Calculated properties

## α-cristobalite SiO2(101) with 4.9 single silanols per nm², reaction O-Sb(OEt)2* + H2O + H2O → O-Sb(OH)(OEt)* + EtOH + H2O (co-reactant's ligand exchange; following O-H* + Sb(OEt)3 → O-Sb(OEt)2* + EtOH; the grafted Sb is bonded to one O of the surface), 1.63 nm² cell
rev-vdW-DF2//r2SCAN+rVV10 results
remark: not checked against measurements
co-adsorption energy of both molecules before reaction (negative if bound): -1.28 eV
reaction energy (from the separated reactants to the separated products): 0.24 eV
reaction energy (from the separated reactants to the separated products, at the best site found): 0.12 eV
reaction energy (from the separated reactants to the adsorbed products, before desorption): -0.59 eV
desorption energy of both gaseous products: 0.84 eV